Simulation summary

FeCoB2 (I-4m2), under uniaxial strain of +2% in the [100] direction, other dimensions fixed
functional: PBEsol
density of states N(E) averaged over approximately E_F ± 0.2 eV: 0.565 states/eV per atom
spin polarization near the Fermi level: -46.13 %
largest single-site spin moment (m_max): 1.558 μB
strain-induced change in total energy: 4.228 meV per atom
applied uniaxial stress (σ > 0 for tension): 8.670 GPa

Ba (P63/mmc)
functional: LDA
density of states N(E) averaged over approximately E_F ± 0.2 eV: 1.596 states/eV per atom

Ni3Cu5 (P2/m), -1.5% isotropic strain within the (010) plane
functional: revPBE
remark: doubtful
density of states N(E) averaged over approximately E_F ± 0.2 eV: 0.899 states/eV per atom

SnSeTe, two-dimensional crystal, at the lattice parameters of MoSeTe
functional: LDA
density of states N(E) averaged over approximately E_F ± 0.2 eV: 0.368 states/eV per atom